Simulation summary

We ran DFT-r2SCAN on cleavage on the (001) plane of NiGe (Pnma) (MnP-type structure, axes b < a < c) (remark: this method missed its lab check; leaves out plastic flow and lattice trapping) and found that its Griffith fracture toughness K_Ic (min. over crack front orientations) is 0.72 MPa m^0.5 and its Griffith fracture toughness K_Ic (max. over crack front orientations) is 0.78 MPa m^0.5.